DFT (r2SCAN) run on Mg2Rh3Sn(010) surface in Cmmm, No. 65 finished: surface energy = 1.8 J/m^2
DFT (r2SCAN) run on Nb3Se4(21-30) surface in P63/m, No. 176 finished: surface energy = 0.8 J/m^2
DFT (r2SCAN) run on YNiPb(11-24) surface in P63mc, No. 186, spin polarisation off finished: surface energy = 1.1 J/m^2
DFT (r2SCAN) run on Sr17Cu18AuP18(201) surface in C2, No. 5 finished: surface energy = 1.0 J/m^2